Compound; Method; Reaction barrier height ΔE‡ [eV]; Energy of reaction (Δ_rE) [eV]
the reaction of HF with F(HO)2Si-OH; CCSD(T) at the basis limit; 0.684; -0.403